DFT results

gallium nitride, Cd_Ga-In_Ga pair, charge +1, spin 1, about C1 symmetry, nucleus: Ga with 4 N at 1.93 to 1.94 Å, 3.89 Å from the atom with the most spin by DD-PBE0 on HSE06 geometries (remark: the sign means little, as η is near 1) => ⁶⁹Ga quadrupole coupling constant 6.30 MHz